Simulation summary

crystal & space group & case & theory & remark & result \\
\hline
Ni7SnP2 & I4/mmm & - & DFT-r2SCAN & - & single-crystal elastic constant C11 295 GPa; single-crystal elastic constant C12 148 GPa; single-crystal elastic constant C13 138 GPa; single-crystal elastic constant C33 303 GPa; single-crystal elastic constant C44 88.8 GPa; single-crystal elastic constant C66 44.4 GPa \\
Mn$_2$NiSn$_3$ & Cmmm, orthorhombic & - & DFT-r2SCAN & - & universal elastic anisotropy (A$_U$) 0.29 \\
Ba3(AsO4)2 & R-3m & - & DFT-r2SCAN & - & linear thermal expansion coefficient α$_a$ at 300 K 19.1 10⁻⁶/K; b-axis CTE at 300 K 19.1 10⁻⁶/K; linear thermal expansion coefficient along the c axis at 300 K 7.3 10⁻⁶/K \\
Sr$_2$IrAgC & P4/mmm, tetragonal & - & DFT-r2SCAN & - & magnitude of C$_Q$(Ir) 1771 MHz; position of the highest-frequency peak in the iridium NQR spectrum 886 MHz \\
ZnInAsSe & R3m, rhombohedral & - & r2SCAN+rVV10 & - & root-mean-square displacement of Zn along one axis at 298 K 0.123 angstrom; root-mean-square displacement of In along one axis at 298 K 0.118 angstrom; root-mean-square displacement of As along one axis at 298 K 0.111 angstrom; root-mean-square displacement of Se along one axis at 298 K 0.105 angstrom \\
KNa$_2$IrO$_4$ & I$\bar{4}$, tetragonal & - & DFT-r2SCAN & - & computed band gap including spin-orbit coupling 0.22 eV \\
TaRhIrGa & I-4m2 & - & DFT-r2SCAN & - & zz component of the Ir electric-field-gradient tensor in its principal axis system -5.07 ×10²¹ V/m²; asymmetry parameter of the electric field gradient at Ir 0.00; magnitude of C$_Q$(Ir) 100 MHz; position of the highest-frequency peak in the iridium NQR spectrum 50.0 MHz \\
Ta2Ru3Sn & Pmmm & - & DFT-r2SCAN & - & mean atoms-in-molecules (AIM) charge on Ta 1.28 e; mean atoms-in-molecules (AIM) charge on Ru -1.01 e; mean atoms-in-molecules (AIM) charge on Sn 0.46 e \\
PtIn$_2$ on InP(001) & - & - & r2SCAN with HSE06 band edges & this method failed its lab check & n-type Schottky barrier 0.56 eV; p-type Schottky barrier 0.77 eV \\
melt-quenched amorphous Te–O (33.3 at.% Te and 66.7 at.% O) & - & interstitial C atom & DFT-HSE06 & this method missed its lab check; a learned potential made the glass; only 3 of 6 sites gave a value; often inside a band & 1σ site-to-site variation in the vertical trap level above E$_V$, charge state change +3 to +4 0.19 eV \\
SrCuTeF & P4/nmm, tetragonal & - & GW (G0W0 from r2SCAN) & - & computed direct gap E$_g$^dir 2.92 eV; computed band gap including spin-orbit coupling 2.76 eV; computed minimum direct band gap with spin-orbit coupling 2.76 eV \\
TlUOsO$_6$ & Imma, orthorhombic & - & r2SCAN shifted to the HSE06 gap & - & α$_{direct}$ at λ = 589 nm 4.3 per μm \\
Fe$_3$PtAl$_4$ & Pmmm, orthorhombic & - & DFT-r2SCAN & - & zz component of the Pt electric-field-gradient tensor in its principal axis system 20.9 ×10²¹ V/m²; asymmetry parameter of the electric field gradient at Pt 0.43 \\
La$_2$FeIr$_3$P$_4$ & P$\bar{4}$m2, tetragonal & - & r2SCAN + SOC & - & magneto-crystalline anisotropy energy density K$_{MCA}$ 0.27 MJ/m³; MAE 0.29 meV per magnetic atom \\
Lu2OsPd & P4/mmm & - & DFT-r2SCAN & - & magnitude of C$_Q$(Os) 280 MHz; position of the highest-frequency peak in the osmium NQR spectrum 140 MHz \\
MoNi$_2$Ir & I$\bar{4}$m2, tetragonal & - & DFT-r2SCAN & - & magnitude of C$_Q$(Ir) 91.4 MHz; position of the highest-frequency peak in the iridium NQR spectrum 45.7 MHz \\
Pb$_2$NbO$_2$(SeO$_3$)$_2$Cl & P2$_1$, monoclinic & Nb antisite on the Pb site, site 2a at 0.31 0.45 0.52, in the growth that favours it most & r2SCAN with HSE06 band edges & further charges may be stable & energy of defect formation with the Fermi level at the gap centre 2.61 eV \\
SrCoN$_3$ & C2/m, monoclinic & at 300 K & DFT-r2SCAN & - & median group velocity v$_g$ of the heat carriers in the direction of maximum thermal conductivity 2.0 km/s; median phonon scattering time for heat-carrying modes in the direction of best heat conduction 6.5 ps \\
MgHf$_2$Co$_2$Ir$_2$Al & P$\bar{4}$m2, tetragonal & - & DFT-r2SCAN & - & zz component of the Ir electric-field-gradient tensor in its principal axis system 5.12 ×10²¹ V/m²; asymmetry parameter of the electric field gradient at Ir 0.72; magnitude of C$_Q$(Ir) 101 MHz; position of the highest-frequency peak in the iridium NQR spectrum 54.7 MHz \\
trigonal GST & - & electrons as charge carriers & r2SCAN + SOC & The undoped crystal's own electrons and holes change the coefficient by 10 μV/K or more up to 10¹⁹ per cm³ at 300 K, up to 10²⁰ at 600 K and up to 10²¹ at 900 K, and the second set's often at heavier doping and lower temperature too. Those values, of which some even have their sign reversed, hang on the gap, and on giving electrons and holes the same relaxation time. r2SCAN usually makes a gap too narrow & thermopower at 600 K for a doping level of 1e+18 cm⁻³ 12 uV/K; thermopower at 600 K for a doping level of 1e+19 cm⁻³ -3 uV/K \\
Nb12IrIn3 & Pmmm & 193Ir Mössbauer spectrum & DFT-r2SCAN & - & Ir quadrupole splitting 0.41 mm/s; zz component of the Ir electric-field-gradient tensor in its principal axis system 2.68 ×10²¹ V/m²; asymmetry parameter of the electric field gradient at Ir 0.08 \\
HoOs$_2$Si$_2$ & I4/mmm, tetragonal & - & DFT-r2SCAN & - & zz component of the Os electric-field-gradient tensor in its principal axis system 17.9 ×10²¹ V/m²; asymmetry parameter of the electric field gradient at Os 0.00; magnitude of C$_Q$(Os) 373 MHz; position of the highest-frequency peak in the osmium NQR spectrum 186 MHz \\
Fe$_3$Co$_4$Rh & P4/mmm, tetragonal & - & r2SCAN + SOC & - & magneto-crystalline anisotropy energy density K$_{MCA}$ 0.15 MJ/m³; MAE 0.012 meV per magnetic atom; μ₀H_K 0.17 T; hardness parameter κ 0.20; theoretical maximum energy product 271 kJ/m³ \\
CsAuI4O12 & P-1 & - & DFT-r2SCAN & - & zz component of the Au electric-field-gradient tensor in its principal axis system -3.94 ×10²¹ V/m²; asymmetry parameter of the electric field gradient at Au 0.63 \\